{"formula": "aqueous half-reaction [SbOCl2(OH)3]²⁻ + 2 H⁺ + 2 e⁻ ⇌ [SbCl2(OH)3]²⁻ + H2O", "xc": "r2SCAN-D4/SMD//B3LYP-D4 with no outer waters", "remark": "the same calculation in ωB97M-V/SMD missed its lab check; the method's mean absolute error on like measurements is 0.26 V", "standard reduction potential vs SHE [V]": 0.81}
{"formula": "amorphous form of InGaZnO4", "case": "O atom (bonded to 1 In, 1 Ga and 1 Zn; 3.10 Å from the defect) at interstitial H (charge -1; as H on metal; nearest metals In at 1.8 Å, In at 1.9 Å, Ga at 3.1 Å, Ga at 3.2 Å and Zn at 3.4 Å)", "xc": "HSE06 on r2SCAN geometries", "remark": "such values missed their lab check; a learned potential made the glass; usually not the lowest form at this charge; includes a lasting rearrangement of the glass; the sign means little, as η is near 1", "quadrupole coupling C_Q of ¹⁷O [MHz]": 5.43}
{"formula": "stepped Si(001)-(2×1) with rebonded SB steps, H-terminated except at the reaction site", "case": "reaction SiHCl3(g) → SiCl3* + H* (dissociative adsorption) at two neighbouring rebonded atoms at a step's foot (bare Si and bare Si), 4.73 nm² slab cell", "xc": "r2SCAN+rVV10", "remark": "not checked against measurements", "adsorption energy before reaction (negative if bound) [eV]": -0.36, "reaction energy (from the separated reactants to the product) [eV]": -2.72}
{"formula": "zinc-blende GaAs", "case": "Mg-for-Ga substitution, lowest-energy configuration for each charge state", "xc": "DD-r2SCAN", "relaxation volume (charge -1, Fermi level at the valence band top) [Å³]": 7.1, "relaxation volume (charge -1, Fermi level at the conduction band bottom) [Å³]": -11.2, "slope of the formation energy with tensile biaxial strain in the (001) plane (charge -1, Fermi level at the valence band top) [meV/%]": -38, "slope of the formation energy with tensile strain under uniaxial stress along [110] (charge -1, Fermi level at the valence band top) [meV/%]": -19}
{"formula": "halite-type AlN with scandium replacing 16.7% of the host cations", "case": "zero stress, one Al40Sc8N48 special quasirandom structure (SQS)", "xc": "LDA", "remark": "the same calculation in r2SCAN+rVV10 missed its lab check", "energy relative to the wurtzite phase [meV per formula unit]": 116.3}
{"formula": "HfO2:Gd,Sc (antipolar Pbca, Gd = 6.25% of cations, Sc = 6.25% of cations, compensating V_O = 3.12% of O sites)", "case": "zero stress, one Hf28Gd2Sc2O62 special quasirandom structure (SQS)", "xc": "r2SCAN+rVV10", "volume per cation site [Å³]": 33.48}
{"formula": "Co(CO)(NO)* → Co(CO)* + NO* on Co/Si-terminated CoSi(100)", "xc": "rev-vdW-DF2", "remark": "this method puts whole depositions too far uphill", "reaction energy (each species adsorbed separately) [eV]": 0.58}
{"formula": "gas-phase abstraction Ni(tmeda)Cl2 + H → Ni(tmeda)Cl + HCl", "case": "tmeda: tetramethylethylenediamine", "xc": "transition-state theory with Eckart tunneling on PBE0-D3(BJ)//ωB97X-D3(BJ)", "remark": "not checked against measurements; in ωB97M-V at 300 °C it's limited by collisions, so only an upper bound; overstated, as the saddle lies below the reactants", "log10 of the rate constant in cm³ molecule⁻¹ s⁻¹ (100 °C, high-pressure limit)": -8.7, "log10 of the rate constant in cm³ molecule⁻¹ s⁻¹ (200 °C, high-pressure limit)": -8.6, "log10 of the rate constant in cm³ molecule⁻¹ s⁻¹ (300 °C, high-pressure limit)": -8.6, "log10 of the rate constant in cm³ molecule⁻¹ s⁻¹ (400 °C, high-pressure limit)": -8.5}
{"formula": "amorphous In-Ga-Zn oxide (In:Ga:Zn = 1:2:1)", "case": "mean spectrum of 8 random O atoms, defect-free, quenched sample 4, 1 eV broadening, energy scale calibrated to ZnO's measured peak", "xc": "r2SCAN with half a core hole", "remark": "such values missed their lab check; a learned potential made the glass", "onset of the O K-edge absorption (where the cross-section reaches 0.25 Mb) [eV]": 532.19, "centroid of the O K-edge absorption (over 528 to 548 eV) [eV]": 538.89, "peak energy of the O K-edge absorption (1st of 2 peaks) [eV]": 534.8, "peak energy of the O K-edge absorption (2nd of 2 peaks) [eV]": 537.7}
{"formula": "Y/Ta co-doped tetragonal Hf0.5Zr0.5O2 (P42/nmc) with 3.12% Y and 3.12% Ta on the cation sites", "case": "zero stress, one Hf15Zr15YTaO64 special quasirandom structure (SQS)", "xc": "r2SCAN+rVV10", "effective coordination number of Ta": 4.5, "mean bond length of Ta [Å]": 1.942, "effective coordination number of O": 3.3, "mean bond length of O [Å]": 2.142}
{"formula": "an antiparallel bilayer of HfSe2 in AbC CbA stacking", "case": "under a vertical pressure of 2 GPa, sites lettered from the bottom, anions in capitals", "xc": "r2SCAN+rVV10", "remark": "not checked against measurements", "energy (enthalpy) relative to AbC AcB stacking [meV per unit cell]": 143.12, "interlayer spacing between the facing atomic planes [Å]": 3.440}
{"formula": "the reaction (Cp)* → cyclo[CCHCHCHCH]* + H* on Al/Rh-terminated RhAl(110)", "xc": "rev-vdW-DF2", "C-H distance in the transition state (breaking bond) [Å]": 1.75, "magnitude of the transition state's imaginary frequency (rigid slab) [cm-1]": 745, "net Bader charge on the adsorbate in the transition state [e]": -0.71, "zero-point correction to the forward barrier [eV]": -0.16}
{"formula": "amorphous In-Ga-Zn oxide (In:Ga:Zn = 4:1:1)", "case": "O atom (bonded to 3 In and 1 Ga; 3.12 Å from the defect) at interstitial H (charge -1; as a hydroxyl; nearest metals Ga at 2.5 Å, In at 2.6 Å, In at 2.7 Å, Ga at 2.8 Å and In at 3.1 Å)", "xc": "r²SCAN", "remark": "not checked against measurements; a learned potential made the glass; metals trap two of the electrons, and in HSE06 such forms are almost never as stable as charge +1; includes a lasting rearrangement of the glass; without the cell's charged background, about 0.2 eV higher per unit of positive charge; with the core hole its sign may differ", "initial-state O 1s binding-energy shift (relative to its element's mean in the defect-free film) [eV]": -0.22, "initial-state O 1s binding-energy shift (relative to the same atom without the defect) [eV]": -0.13}
{"formula": "non-crystalline In-Zn oxide of metal composition In:Zn = 1:3", "case": "Zn atom (bonded to 4 O; 3.95 Å from the defect) at an O vacancy holding one H (charge +1; as H on metal; the missing O was bonded to 4 Zn; nearest metals Zn at 1.7 Å, Zn at 2.0 Å, Zn at 2.4 Å, Zn at 2.6 Å and Zn at 3.4 Å)", "xc": "LAK on r2SCAN geometries", "remark": "such values missed their lab check; a learned potential made the glass; includes a lasting rearrangement of the glass", "quadrupole coupling C_Q of ⁶⁷Zn [MHz]": -23.9}
{"formula": "F-loss channel giving CF3CHCH⁻ in DEA to gaseous CF3CH=CHF", "case": "parent molecule: (E)-1,3,3,3-tetrafluoropropene", "xc": "CCSD(T)//ωB97X-D3(BJ)", "remark": "not checked against measurements", "thermochemical threshold energy at 0 K [eV]": 3.69}
{"formula": "amorphous HfO2 film surface with an areal OH density of 6.7/nm²", "case": "HfCl4 adsorbed on a full inhibitor layer of iodoethane (bound by EtI → C2H5* + I*; 1.7 per nm²), surface cell area 1.19 nm², p = 10 Pa", "xc": "transition-state theory on rev-vdW-DF2//r2SCAN+rVV10", "remark": "not checked against measurements; one patch of a glass that a learned potential made; with estimated vibrations", "log10 of the equilibrium fractional coverage by the intact molecule, ignoring reactions (250 °C)": -0.9}
{"formula": "Ir single atom on pristine 1T-phase HfS2 monolayer, free-standing", "xc": "r2SCAN+rVV10", "remark": "this method missed its lab check; may not be converged", "energy relative to the free atom (at the transition state for passing through) [eV]": -2.60, "energy relative to bulk Ir (at the transition state for passing through) [eV]": 4.98}
{"formula": "α-GaN", "case": "N self-interstitial, charge +2, spin 1/2, about C1 symmetry, nucleus: N with 1 N at 1.18 Å and 2 Ga at 2.12 to 2.17 Å, part of the defect and with the most spin", "xc": "HSE06", "principal ¹⁴N hyperfine value (smallest in size) [MHz]": -12.2, "principal ¹⁴N hyperfine value (middle in size) [MHz]": -14.4, "principal ¹⁴N hyperfine value (largest in size) [MHz]": 81.7, "core-polarization part of the isotropic ¹⁴N hyperfine coupling [MHz]": -32.0}
{"formula": "H-terminated Si(001)-(2×1) except at the reaction site", "case": "reaction Ge2H6(g) → GeH3* + GeH3* (dissociative adsorption) at the two atoms of one dimer (bare Ge and bare Ge), 2.36 nm² slab cell", "xc": "ωB97M-V//r2SCAN+rVV10", "remark": "r2SCAN+rVV10 missed its lab check on barriers", "activation barrier (from the adsorbed state) [eV]": 0.55, "transition-state energy (relative to the separated reactants) [eV]": -0.03, "reverse barrier [eV]": 2.35, "overall barrier (largest rise from any state to a later one) [eV]": 0.55}
{"formula": "OH/4H-SiC(0001) (one OH on every first-layer Si)", "case": "reaction O-H* + MoOCl4 → O-MoCl4(OH)*, lateral cell area: 0.98 nm²", "xc": "HSE06-D3(BJ)//r2SCAN+rVV10", "remark": "r2SCAN+rVV10 missed its lab check on barriers; a lower path may exist; an electron probably moves on adsorption; its electronic state is in doubt; on the hexagonally stacked one of this polytype's two terraces", "activation barrier (from the adsorbed state) [eV]": 1.39}
{"formula": "reaction Ir(MeCp)(cod)* → Ir(cyclo[CCH2CH2CHCHCH2CH2CH])(MeCp)* + H* on Ir(111) precovered with 1.2 (MeCp) per nm²", "case": "1.61 nm² cell, cod: 1,5-cyclooctadiene", "xc": "optB88-vdW//rev-vdW-DF2", "remark": "the same calculation in rev-vdW-DF2 missed its lab check on clean surfaces' barriers; the barrier may be too high, as the path starts above the reactants' lowest state; any barrier to entering the layer is left out", "energy of the transition state relative to the gas-phase reactant [eV]": -0.33}
{"formula": "a vacancy of Se beside a vacancy of Se in the same plane in free-standing monolayer GeSe (puckered)", "xc": "dielectric-dependent range-separated hybrid r2SCAN", "remark": "such values missed their lab check", "transition level above valence band (-1/-2) [eV]": 2.05, "transition level below conduction band (-1/-2) [eV]": 0.61, "transition level relative to the vacuum level (-1/-2) [eV]": -3.47}
{"formula": "W", "sg": "Im-3m", "case": "Br on W's site", "xc": "PBEsol + defect scattering theory", "remark": "spin-orbit coupling would change it", "residual resistivity in the dilute limit [μΩ cm per at.%]": 9.04}
{"formula": "α-Al2O3", "sg": "R-3c", "case": "N on O's site next to a vacancy of O, charge +3, atom: Al with 3 O at 1.75 to 1.76 Å and 1 N at 1.80 Å, 1.8 Å from the defect", "xc": "r2SCAN ΔSCF", "remark": "such values missed their lab check, which had only other elements", "core-level Al 2p binding-energy shift (relative to the perfect crystal) [eV]": 0.73, "initial-state part of the Al 2p shift (relative to the perfect crystal) [eV]": 0.71, "final-state (screening) part of the Al 2p shift (relative to the perfect crystal) [eV]": 0.02}
{"formula": "amorphous SiO2 with one OH group per six Si atoms (Si36O75H6 model)", "case": "one Kr atom", "xc": "PBE0-D3(BJ) on r2SCAN+rVV10 geometries", "remark": "not checked against measurements; the glass is a bond-switching model", "solution energy at the lowest site (from the free gas, negative if bound, median over 5 cells) [eV]": -0.29}
{"formula": "loss of one H atom from adsorbed CH2CCHCH to the Ru(10-15) surface, leaving CHCHCCH* and H*", "xc": "RPBE//rev-vdW-DF2", "remark": "not checked against measurements", "reaction energy (each species adsorbed separately) [eV]": -0.20}
{"formula": "MoOCl4 adsorbed on the hydroxylated anatase TiO2 (001) surface (4.7 terminal OH nm⁻²)", "case": "non-dissociative adsorption, θ = 0.78 nm⁻²", "xc": "r2SCAN+rVV10", "remark": "not checked against measurements; the real surface's reconstruction is left out", "adsorption energy (negative if bound) [eV]": -1.14}
{"formula": "Hf in place of one Cu atom 3.5 Å below the Al-terminated θ-CuAl2(001) surface", "xc": "RPBE on rescaled rev-vdW-DF2 geometries", "remark": "the same calculation in rev-vdW-DF2 missed its lab check on pure metals; a host atom moved far off its site; metastable, as a structure with a displaced host atom lies lower", "substitution energy (Hf taken from solid Hf, Cu returned to solid Cu) [eV]": 1.45}
{"formula": "sublimation Ga2(C6H14NO)2(Me)4(s) → Ga2(C6H14NO)2(Me)4(g) (C6H14NO has SMILES CNCC(C)(C)C[O-])", "case": "hypothetical P21/c molecular crystal with 2 formula units in the primitive cell, packing taken from the Al analog", "xc": "r2SCAN-D4//rev-vdW-DF2", "remark": "the same calculation in rev-vdW-DF2 missed its lab check on differences between like compounds", "static sublimation energy (no vibrations) [kJ/mol]": 127.3, "sublimation enthalpy at 298 K (estimated as the static energy minus 2RT) [kJ/mol]": 122.4, "D4 dispersion part of the static sublimation energy [kJ/mol]": 80.9}
{"formula": "polar Pca2₁ phase of HfO2 with 3.12 cat.% Mg and compensating vacancies on 1.56% of O sites", "case": "0 GPa, one Hf31MgO63 quasirandom supercell, lowest of the unconstrained ferroelectric switching paths found, 32 formula units", "xc": "r2SCAN+rVV10", "remark": "not checked against measurements", "switching barrier [meV per formula unit]": 54.6}
{"formula": "MeOH adsorbed on bare α-quartz SiO2(0001), closed by siloxane bridges", "case": "non-dissociative adsorption, θ = 0.70 nm⁻²", "xc": "HSE06-D3//r2SCAN+rVV10", "remark": "not checked against measurements", "adsorption energy (negative if bound) [eV]": -0.27}
{"formula": "amorphous Ga2O3", "case": "Ga atom (bonded to 4 O; 3.26 Å from the defect) at an O vacancy holding two H (charge +2; as one H on metal and a hydroxyl; the missing O was bonded to 3 Ga; nearest metals Ga at 1.8 Å, Ga at 1.8 Å, Ga at 2.6 Å, Ga at 3.1 Å and Ga at 3.5 Å)", "xc": "r²SCAN", "remark": "such values missed their lab check; a learned potential made the glass", "quadrupole coupling C_Q of ⁷¹Ga [MHz]": 22.3, "field-gradient asymmetry η": 0.73}